Calculated properties

| Compound | Symmetry | Method | Total magnetic moment per atom [μB/atom] |
|---|---|---|---|
| triclinic MnFeTi2O6 | P1, no. 1 | r2SCAN+U | 0.00 |
| orthorhombic BaTiO3 | Cmcm, no. 63 | r2SCANh | 0.00 |